Computed values

methylated amorphous SiO2 (a model of SiOCH), with 2.8 Si-CH3 and 1.4 OH per nm², C6H6 adsorbed, 1.45 nm² cell | rev-vdW-DF2//r²SCAN+rVV10 (remark: not checked against measurements; one patch of a glass that a learned potential made; the slab may have a lower form) | E_ads of the molecule (negative = bound): -0.53 eV